Computed values

formula & symmetry & case & theory & remark & result \\
\hline
alpha-quartz SiO2 & P3221 & Be on Si's site, charge -1, spin 1/2, about C1 symmetry, nucleus: O with 2 Si at 1.62 Å, 2.66 Å from the atom with the most spin & HSE & - & ¹⁷O A-tensor eigenvalue of smallest magnitude -5.60 MHz; ¹⁷O HFC principal value A$_{ii}$ (second largest in magnitude) -5.81 MHz; largest-magnitude principal value of the ¹⁷O hyperfine tensor -11.7 MHz; core contribution to the ¹⁷O Fermi contact term 1.37 MHz \\
a-HfO$_2$ with OH coverage of 6.7 nm⁻² & - & intact adsorbed EtI, surface coverage 0.84 nm⁻² & r2SCAN on r2SCAN+rVV10 geometries & one small patch, and a learned potential made the glass & vacuum level (VL) shift due to the adsorbate, referenced to the adsorbate-free surface -0.15 eV \\
isolated system of one neutral nickel atom and one neutral technetium atom & - & zero of energy at infinitely separated atoms, lowest electronic state obtained & scalar-relativistic LDA & not checked against measurements & interatomic potential energy U(r) at r = 0.7 Å 541.2 eV; interatomic potential energy U(r) at r = 0.8 Å 304.3 eV; interatomic potential energy U(r) at r = 0.9 Å 177.7 eV; interatomic potential energy U(r) at r = 1 Å 105.2 eV; interatomic potential energy U(r) at r = 1.1 Å 61.82 eV; interatomic potential energy U(r) at r = 1.2 Å 35.50 eV \\
W(110) surface carrying 10.6 adsorbed oxygen atoms per nm², with no termination before adsorption & - & removal of one surface atom as W(g), 0.85 nm^2 surface supercell & RPBE//r2SCAN+rVV10 & not checked against measurements; an upper bound & removal energy of the most easily removed site found, with surface species providing any ligands 9.19 eV \\
gallium mononitride & - & Fe atom occupying a Ga lattice site & r2SCAN with HSE06 band edges & less sure for a partly filled d or f shell; a charge may not be stable; the host's gap may be too narrow; this method missed its lab check & (+2/+1) level relative to the valence band maximum 0.15 eV; (+2/+1) level's depth below the conduction band minimum 3.06 eV \\
splitting of chemisorbed Ni(CH$_2$CHCH$_2$) into a nickel adatom and adsorbed CH$_2$CHCH$_2$ on NiSi(111) with a mixed nickel/silicon termination & - & - & r2SCAN+rVV10//rev-vdW-DF2 & the same calculation in rev-vdW-DF2 missed its lab check; the saddle has no imaginary mode on a rigid slab & E$_a$ from the adsorbed reactant 0.92 eV \\
amorphous In-Ga-Zn-O (In:Ga:Zn = 5:1:6) & - & In atom (bonded to 5 O; to 6 O without the defect; 2.38 Å from the defect) at an O vacancy (charge +2; the missing O was bonded to 2 In and 1 Zn; nearest metals Zn at 2.1 Å, In at 2.4 Å, In at 2.4 Å, Zn at 3.0 Å and In at 3.3 Å) & r²SCAN & such values missed their lab check, which had only other elements; a learned potential made the glass; includes a lasting rearrangement of the glass & quadrupole coupling constant C_Q of ¹¹⁵In -287 MHz; EFG asymmetry parameter η 0.61 \\
gaseous VF3⁺ & - & doublet, cation of: vanadium trifluoride & ωB97X-D3(BJ) & - & V–F distance (center to ligand) 1.659 Å; angle F-V-F 116 ° \\